DFT results

Formula; Symmetry; Case; Method; Remark; Result
bare GaAs(110); -; etch step HF(g) → F (on 1 Ga) + H (on 1 As) (HF splitting its H-F bond, starting over Ga and As), 1.35 nm² cell; rev-vdW-DF2//r2SCAN+rVV10; not checked against measurements; "reaction barrier measured from the adsorbed initial state 0.28 eV; ΔETS vs. isolated reactants -0.20 eV; activation energy of the reverse reaction 0.39 eV"
solid Al₂O₃; R-3c; etch reaction 1/2 Al2O3(s) + 3 HCl(g) + pyridine(g) → AlCl3(py)(g) + 1.5 H2O(g) (py = pyridine); RPBE//r2SCAN+rVV10; only r2SCAN+rVV10 has a lab check's verdict; net reaction energy per atom removed -0.89 eV
clean Ru(0001); -; "C atom (bonded to 3 H and C; one of 2 alike) of intact adsorbed tricarbonyl(2,3-dimethylbutadiene)ruthenium, adsorbed at a surface density of 0.99 × 10¹⁴ per cm²"; PBEsol ΔSCF on r2SCAN+rVV10 geometries; "its lab check passed, but had no case like this; at best metastable, as a reacted form is lower; the hole is probably overscreened in this small cell; a charge-transfer final state, so the main line may lie higher"; Fermi-referenced C 1s XPS binding energy calibrated to a single measured peak 284.95 eV
interstitial N at the Σ5 (310)[001] symmetric tilt grain boundary in fluorite NiSi2; -; one solute atom per 0.92 nm²; RPBE; not checked against measurements; segregation energy at the most stable site, relative to an interstitial site in bulk NiSi₂ (negative = favourable) -1.62 eV
amorphous indium gallium zinc oxide with an atomic ratio of In:Ga:Zn = 1:3:2; -; O atom (bonded to 1 In, 2 Ga and 1 Zn at 1.91 to 2.20 Å), defect-free, melt-quenched sample 5; HSE06 on r2SCAN geometries; "such values missed their lab check; a learned potential made the glass"; ¹⁷O C_Q 2.54 MHz
rutile cell of 8 TiO₂ formula units with 2 Ti replaced with La and 1 O atom removed; -; lowest-energy configuration found, (110) film under +2% biaxial strain, space group P1; DFT-PBEsol; "not checked against measurements; the rutile cell is partly reconstructed; for one orientation of the dopants"; "total-energy difference (strained minus stress-free cell) 14.4 meV per formula unit; average biaxial stress (+ tensile, − compressive) 3.1 GPa"
amorphous indium gallium zinc oxide with an atomic ratio of In:Ga:Zn = 4:1:1; -; O atom (neighbours Ga at 1.82 Å (which has 4 O), In at 2.11 Å (6 O), In at 2.34 Å (6 O)), defect-free quenched configuration #3, spectral broadening 1 eV, measured ZnO peak used as the energy calibration standard; LAK with a full core hole on r2SCAN geometries; "not checked against measurements; a learned potential made the glass"; "X-ray absorption cross-section σ at O K-edge peak 1 of 3 0.78 Mb; maximum cross-section σ_max of O K-edge absorption peak 2 of 3 0.86 Mb; σ_peak (O K-edge XAS, peak 3 of 3) 0.36 Mb"
Pca2_1 HfO₂ (101) slab in vacuum (6 cation layers); -; polar axis [001], adsorbed species: OH⁻ (positive face) and H⁺ (negative face), 1 each per 36 Å²; HSE06 on r2SCAN+rVV10 geometries; "this method missed its lab check; sensitive to the arrangement of H; the k-mesh can miss a band edge"; "ionisation energy from the bulk band edge (polarisation's positive face) 7.09 eV; ionisation energy I from bulk Ev at the surface with negative bound charge 6.91 eV"
amorphous Ga₂O₃ (a-Ga₂O₃); -; "O atom (bonded to 3 Ga; 2.96 Å from the defect) (the higher in coupling of 2 such) at an O vacancy (charge 0; the missing O was bonded to 3 Ga; nearest metals Ga at 1.3 Å, Ga at 1.7 Å, Ga at 3.0 Å, Ga at 3.2 Å and Ga at 3.3 Å)"; LAK on r2SCAN geometries; "such values missed their lab check; a learned potential made the glass; includes a lasting rearrangement of the glass"; ¹⁷O C_Q 5.50 MHz
gaseous Mo(MeCp)(CO)2; -; name: dicarbonyl(methylcyclopentadienyl)molybdenum; ωB97X-D3(BJ); -; "Mo Hirshfeld charge 0.38 e; MeCp Hirshfeld charge -0.05 e; Hirshfeld fragment charge of each CO ligand -0.16 e; unpaired spin population on molybdenum from Hirshfeld analysis 0.72; integrated Hirshfeld spin density on the methylcyclopentadienyl ligand 0.09; Hirshfeld spin population per carbonyl ligand 0.09"
Cu self-diffusion along the coincidence interface of Cu(111) with Ti(0001); -; CSL-type match of 4:3 surface cells, in-plane rotation 30°, Ti strain -0.6% and -0.6%; DFT-r2SCAN; "this method missed its lab check; an idealized interface; may depend on the cell's width"; copper self-interstitial formation energy 1.90 eV
isolated Ca⁰–Rh⁰ atom pair; -; lowest state identified, atoms colliding head-on, vs. initial relative kinetic energy; scalar-relativistic CCSD(T); "not checked against measurements; less sure, as one determinant describes the pair poorly"; "r_min(E = 1 eV) 1.693 Å; r_min(E = 3 eV) 1.608 Å"
Gd- and Nb-codoped o-HfO₂ (Pca2₁), Gd at 12.5% and Nb at 12.5% of the cation sublattice; -; stress-free, one SQS (Hf₂₄Gd₄Nb₄O₆₄), homogeneous switching, polar layers become spacers and spacers become polar; DFT (LDA); "the same calculation in r2SCAN+rVV10 missed its lab check; real films switch at far lower fields"; "theoretical intrinsic coercivity from the steepest slope of the polarization-reversal path, forward 10.3 MV/cm; homogeneous-switching coercive field from the path's steepest slope, backward 14.3 MV/cm"
Co at the fcc Cu Σ5 (210)[001] symmetric tilt GB; -; replacing Cu at the most open boundary site, coverage of one solute atom per 0.86 nm²; DFT-r2SCAN; this method missed its lab check; ΔE_seg (bulk Cu substitutional reference, negative = exothermic segregation) 0.00 eV
gas-phase reaction GeEt4 + H2S → GeEt3(SH) + C2H6; -; -; PBE0-D3(BJ); not checked against measurements; "heat of reaction at 298 K (ΔH, negative if exothermic) -77.7 kJ/mol; ΔrS(298 K, 1 bar) 12 J/(mol K)"
AlN (wurtzite), Be content 25% and Hf content 25% of cation sites; -; zero pressure, one Al₂₄Be₁₂Hf₁₂N₄₈ SQS, single-domain state; r2SCAN+rVV10; not checked against measurements; "piezoelectric constant e33 2.83 C m⁻²; piezoelectric constant e31 -0.40 C m⁻²; piezoelectric constant e15 -0.01 C m⁻²; effective thin-film piezoelectric coefficient e31,f -1.78 C m⁻²"